Within DFT-PBEsol, a (10-10)-oriented surface of rhombohedral ThNF in R-3m (6.9 Å thick film) is found to have a specific surface energy of 1.52 J/m2. Within DFT-PBEsol, a (11-20)-oriented surface of rhombohedral Ga2In3PSb4 in R3m (8.8 Å thick film) is found to have a specific surface energy of 0.36 J/m2.